Computed values

Within HSE06+D3(BJ), monoclinic BiAs2PS6 (Pm) (remark: doubtful: it includes the strain energy of another functional's geometry) is found to have an excess enthalpy over a mechanical mixture of P21/m BiAs3S6 and P21/m BiP3S6 of -4.381 meV per atom.